{"formula": "W on the Co site at the CSL interface between Si-terminated CoSi2(111) and Ru(0001)", "case": "area per solute 0.86 nm², surface cell ratio 7:13, relative rotation 5.2°, residual Ru strain 2% / 2%", "xc": "RPBE", "remark": "not checked against measurements; an idealized interface, with no sites tried inside the Ru", "segregation energy from its most stable form, off the lattice sites beside an empty Co site, in bulk CoSi2 (negative if bound) (most stable site) [eV]": -1.88}
{"formula": "W substituted on the Co sublattice at the Si-terminated CoSi2(111) ‖ β-Si3N4(0001) coincidence interface", "case": "one solute per 0.49 nm² of interface, lattice-matched at 4:1 surface cells with a 0° twist, mismatch strain of -1.2% and -1.2% taken up by Si3N4", "xc": "RPBE", "remark": "not checked against measurements; an idealized interface, with no sites tried inside the Si3N4; depends on the coverage, as the cell is narrow", "segregation energy from its most stable form, off the lattice sites beside an empty Co site, in bulk CoSi2 (negative if bound) (most stable site) [eV]": -1.01}